{"formula": "WSiC2", "sg": "P3m1", "case": "(11-20) surface, 9.3 Å film", "xc": "DFT (LDA)", "remark": "doubtful: it includes the strain energy of another functional's geometry", "surface formation energy [J/m2]": 2.35}
{"formula": "BaCa5", "sg": "C2/m", "case": "(100) surface, 9.8 Å film", "xc": "PBE+D4", "electronic density of states near the Fermi level (within about 0.2 eV) [states/eV per atom]": 1.496}
{"formula": "OsSbS", "sg": "P21/c", "xc": "hybrid DFT (HSE06)", "calculated direct band gap [eV]": 2.139, "measured": "band gap 1.2 eV (thermal gap, from data above 700 K, resistivity vs temperature)"}
{"formula": "CaPt5", "sg": "P6/mmm", "xc": "DFT (r2SCAN)", "electronic density of states near the Fermi level (within about 0.4 eV) [states/eV per atom]": 0.613}
{"formula": "manganese diboride", "sg": "P6/mmm", "case": "substitutional copper on the manganese site (Cu_Mn), 1 in 8", "xc": "DFT (LDA)", "electronic density of states near the Fermi level (within about 0.4 eV) [states/eV per atom]": 0.384, "electron spin polarization in an energy window around EF [%]": 15.40, "net spin magnetization integrated over the cell [μB]": 3.391, "largest on-site spin moment [μB]": 2.049}
{"formula": "KLaHf2O6", "sg": "I-42m", "xc": "DFT (LDA)", "calculated largest eigenvalue gap in the neighborhood of the Fermi level [eV]": 4.024, "calculated energy of the lowest unoccupied state relative to the highest occupied state [eV]": 4.024}
{"formula": "molybdenum mononitride", "sg": "P63/mmc", "xc": "DFT (PBEsol)", "unit-cell parameter a [Å]": 2.831, "unit-cell edge length c [Å]": 11.29}
{"formula": "Ge3Si4Sn", "sg": "Pm", "case": "neutral vacant germanium site (Va_Ge) (site 1 of 3), under +0.75% of biaxial strain in the (100) plane (on the ordered crystal's own axes), 32-atom cell, from the pure elements", "xc": "PET-OMat-S (machine-learned potential)", "defect formation enthalpy ΔHf [eV]": 1.68}
{"formula": "PtRu3", "sg": "Pm-3m", "case": "neutral vacant platinum site (Va_Pt), 32-atom cell, Pt-rich", "xc": "DFT (PBEsol)", "remark": "doubtful", "defect formation enthalpy ΔHf [eV]": 3.72}
{"formula": "B20 rhodium monogermanide", "sg": "P213", "case": "(0 0 1) surface plane, 4.8 Å film", "xc": "DFT (r2SCAN)", "remark": "doubtful: it includes the strain energy of another functional's geometry", "surface formation energy [J/m2]": 1.12}
{"formula": "MgN2Zr", "sg": "R-3m", "xc": "HSE06@PBE", "calculated direct band gap [eV]": 3.336}
{"formula": "M'-yttrium orthotantalate", "sg": "P2/c", "case": "substitutional zirconium on the yttrium site (Zr_Y), 1 in 4", "xc": "PET-OMat-S (machine-learned potential)", "substitution energy E_sub [eV]": 1.85}